Computed values

| Compound | Symmetry | System | Functional | Remark | Result |
|---|---|---|---|---|---|
| 5-atom Nb nanocluster on adsorbate-free beta-Mo2N(001) | - | lowest-energy geometry found, no chemical reaction with the support | r²SCAN+rVV10 | this method missed its lab check; the slab's magnetism may be an artefact | binding energy per atom against isolated adatoms (positive if bound) 0.84 eV; energy to detach one atom as an isolated adatom 0.88 eV; energy per atom relative to the bulk metal 0.83 eV; binding energy per atom against free atoms (positive if bound) 5.93 eV |
| SiH2I2* → SiHI2* + H* on TaSi2(10-12), Si-terminated, 3.9 N(CH3)2 nm⁻² precoverage | - | surface cell area 1.53 nm² | r²SCAN+rVV10//rev-vdW-DF2 | the same calculation in rev-vdW-DF2 missed its lab check on clean surfaces' barriers; an adsorbed state may be short-lived; it may split as it lands; the layer rearranges into a higher form than its reference, and a lower one may exist; the barrier may be far too high, as the top wasn't joined to the reactant; no saddle, as the path falls straight to the products | energy of the proposed path's top above the adsorbed reactant 0.58 eV |
| β-Ga2O3 | C2/m | Ca on Ga's site next to a vacancy of O, on the O site with 3 Ga neighbours at a mean 1.91 Å and the Ga site with 6 O neighbours at a mean 2.00 Å, net spin 0 μB at charge +1 and 1 μB at charge 0 | HSE | one charge is never the lowest (negative U); one vibration describes it poorly; from an extrapolated curve; such barriers missed their lab check, and real ones can be far lower | classical capture barrier from the configuration-coordinate curves (electron capture at charge +1) 0.43 eV; Marcus capture barrier (electron capture at charge +1) 0.24 eV |
| NH3* + F* -> NH2* + HF* on Rh (100) | - | - | harmonic transition-state theory on RPBE//rev-vdW-DF2 | a lower minimum lies just before the saddle | log10 of the forward rate constant in s⁻¹ (200 °C, per site at unit coverages) 5.8; log10 of the forward rate constant in s⁻¹ (300 °C, per site at unit coverages) 6.8; log10 of the forward rate constant in s⁻¹ (400 °C, per site at unit coverages) 7.5 |
| magnesium oxide MgO | - | Sc(Mg)–V(O) complex, ground-state structure at each charge state q | r²SCAN | the supercell may bias an open shell's anisotropy; not checked against measurements | lowest principal value of the elastic dipole (positive if it expands the crystal) (charge 0) 6.5 eV; middle principal value of the elastic dipole (positive if it expands the crystal) (charge 0) 7.0 eV; highest principal value of the elastic dipole (positive if it expands the crystal) (charge 0) 10.7 eV |
| gas-phase dissociation CrO2(OEt)2⁺ → CrO(OEt)2 + O⁺ | - | - | ωB97M-V//ωB97X-D3(BJ) | not checked against measurements; the double hybrid and the other functionals disagree; the ion is at best metastable | dissociation energy at 0 K 8.09 eV |
| fluorinated bixbyite Y2O3(111) surface (3.1 bridging F/nm²) | - | C atom (in C2H3O2; bonded to 2 O and C) of reacted acetic acid (split into C2H3O2 (on Y) and H (on O)), surface coverage 0.52 nm⁻² | r²SCAN on r²SCAN+rVV10 geometries | other products may be lower; less sure, as electrons probably drifted into a level that the hole pulls down | Bader charge of C (with the core hole, counting its charge) 0.44 e; adsorbate's gain of Bader electrons with the core hole (which overstates the charge transfer) 0.29 |
| Si GB diffusion in bcc W (along the Σ3(111)[1-10] STGB) | - | - | RPBE | the same calculation in r2SCAN missed its lab check | activation energy including any defect formation (along [1-10]) 2.20 eV; activation energy including any defect formation (along [11-2]) 2.20 eV; activation energy in the easiest direction minus the bulk's -2.48 eV; activation energy in the easiest direction minus the bulk's, plus the segregation energy -3.92 eV |
| Ruddlesden-Popper Ba5Ti4O13 | - | stress-free | r²SCAN+rVV10 | not checked against measurements | energy relative to 4 perovskite BaTiO3 + 1 rock-salt BaO -379.9 meV per formula unit |
| step CH3OH* + F* → CH3O* + HF* on Mo(321) with a preadsorbed F coverage of 10.8 nm⁻² | - | surface cell area 1.11 nm² | harmonic transition-state theory on rev-vdW-DF2 | this method missed its lab check on clean surfaces' barriers | log10 of the forward rate constant in s⁻¹ (200 °C, per site at unit coverages) 10.8; log10 of the forward rate constant in s⁻¹ (300 °C, per site at unit coverages) 11.2; log10 of the forward rate constant in s⁻¹ (400 °C, per site at unit coverages) 11.5; log10 of the backward rate constant in s⁻¹ (300 °C, per site at unit coverages) 8.5 |
| amorphous indium zinc oxide with an atomic In:Zn ratio of 1:2 | - | O atom (bonded to 3 In and 1 Zn; 3.41 Å from the defect) at an O vacancy holding one H (charge +1; as H on metal; the missing O was bonded to 4 Zn; nearest metals Zn at 1.9 Å, Zn at 1.9 Å, Zn at 2.0 Å, Zn at 2.5 Å and Zn at 3.5 Å) | r²SCAN | not checked against measurements; a learned potential made the glass; without the cell's charged background, about 0.2 eV higher per unit of positive charge; with the core hole its sign may differ | initial-state O 1s binding-energy shift (relative to its element's mean in the defect-free film) 0.40 eV; initial-state O 1s binding-energy shift (relative to the same atom without the defect) 0.09 eV |
| the reaction SiHF3* → SiHF2* + F* on Mo/Si-terminated tetragonal MoSi2(110) | - | - | harmonic transition-state theory on optB88-vdW//rev-vdW-DF2 | the same calculation in rev-vdW-DF2 missed its lab check on barriers; it probably has a faster way to split | log10 of the forward rate constant in s⁻¹ (200 °C) 0.8; log10 of the forward rate constant in s⁻¹ (300 °C) 2.8; log10 of the forward rate constant in s⁻¹ (400 °C) 4.2; log10 of the backward rate constant in s⁻¹ (300 °C, per site at unit coverages) 6.9; log10 of the reaction probability per collision from the gas (300 °C) -4.1 |
| gaseous NbCl4(OSiMe3)⁺ | - | doublet, cation of: tetrachloro(trimethylsiloxo)niobium | ωB97X-D3(BJ) | - | shortest Nb-Cl distance (center to ligand) 2.232 Å; longest Nb-Cl distance (center to ligand) 2.422 Å; Nb-O distance 1.744 Å; smallest Cl-Nb-Cl angle 63 degrees; largest Cl-Nb-Cl angle 144 degrees; smallest Cl-Nb-O angle 105 degrees |
| tetragonal (P42/nmc) Hf0.5Zr0.5O2 with Ti on 12.5% of the cation sites | - | clamped to the polar phase's (111) plane at -2% biaxial strain, in its own lowest orientation, one quasi-random Hf14Zr14Ti4O64 cell | GGA-PBEsol | the same calculation in r2SCAN+rVV10 missed its lab check; the tetragonal cell is distorted, and is tetragonal only on average; linear only in small fields | mean static permittivity (at fixed strain) 41.0; static permittivity normal to the film (at fixed strain, with its fourfold axis at about 55° to the film's normal) 46.5; lowest principal static permittivity (at fixed strain) 20.8; middle principal static permittivity (at fixed strain) 44.0; highest principal static permittivity (at fixed strain) 58.3 |
| an Al vacancy near the interface of pseudomorphic Al0.25Ga0.75N on GaN(0001) | - | 6.1 Å into the Al0.25Ga0.75N from interface 2, the N face, (000-1), of GaN against Al0.25Ga0.75N, at a site bonded to 4 N | HSE | one site in one model | net spin moment (charge state -2) 1 μB; shortest distance across the vacancy, N-N (charge state -2) 3.45 Å; largest Hirshfeld spin of one atom, on N (charge state -2) 0.75 μB |
| ZnSnO3 glass | - | reaction Zn-O + H2O → Zn-OH + H-O of one molecule with one Zn-O bond, saddle point, typical Zn–O bond of 1.99 Å (attacked Zn: 4 O, leaving O: 4 Zn at 90°, 109°, 113° to the bond) | r²SCAN+rVV10 | a learned potential made the glass; other bonds change too | distance from the attacked Zn to the leaving O 2.67 Å; distance from the attacked Zn to the molecule's O 2.72 Å; distance from the molecule's O to the transferred H 1.36 Å; distance from the leaving O to the transferred H 1.08 Å |